First-principles data

Q: What does r2SCAN+rVV10 give for a free-standing rutile (P42/mnm) TiO₂(001) slab with 10 cation layers (2×2 slab model with a 84 Å² cross section, 4 HF added to each of its two faces) (remark: not checked against measurements)?
A: The surface stress along the cell's 9.17 Å edge (positive if tensile) is -1.22 N/m, the surface stress perpendicular to the cell's 9.17 Å edge (positive if tensile) is -0.89 N/m and the magnitude of the shear surface stress along the cell's 9.17 Å edge is 0.04 N/m.